First-principles data

We ran ωB97X-D3(BJ) on the gas-phase Zn(C2H5)2 + NH2 → Zn(C2H4)(C2H5) + NH3 abstraction transition state (doublet path) and found that its breaking carbon–hydrogen bond distance is 1.35 Å, its C–H Mayer BO (bond being broken) is 0.62, its incipient N–H bond distance is 1.39 Å and its N–H Mayer bond order (forming bond) is 0.34.
We ran ωB97X-D3(BJ) on the gas-phase abstraction Ru(cymene)(tmm) + F → Ru(cyclo[C(CH(CH3)2)CHCHC(CH2)CHCH])(tmm) + HF (cymene: p-cymene, tmm: trimethylenemethane) and found that its length of the first reactant's carbon–hydrogen bond undergoing reaction is 1.10 Å, its C–H Mayer bond order in the first reactant (reacting bond) is 0.96, its Hirshfeld stockholder charge of the first reactant's ruthenium atom is 0.34 e and its reaction-centre C charge in the first reactant by Hirshfeld partitioning is -0.10 e.
We ran ωB97X-D3(BJ) on the entrance complex for the Ti(CH2)Cl3 + NH3 abstraction channel of the gas-phase Ti(CH3)Cl3 + NH2 reaction (doublet) and found that its C-H internuclear distance for the bond broken in going from reactants to products is 1.09 Å, its MBO of the C–H bond that breaks in the reaction is 0.96, its separation of the nitrogen and hydrogen atoms between which the reaction forms a bond is 2.33 Å and its Mayer bond order of the N–H bond formed in the reaction is 0.00.